Computed values

compound & space group & functional & remark & mean diffusion coefficient of the melt's atoms at the calculated melting point, by ab initio dynamics [10⁻⁵ cm²/s] \\
\hline
half-Heusler MgNiBi & F-43m & ab initio molecular dynamics (r²SCAN, at a learned potential's melting point) & with its light atoms made heavier & 1.0 \\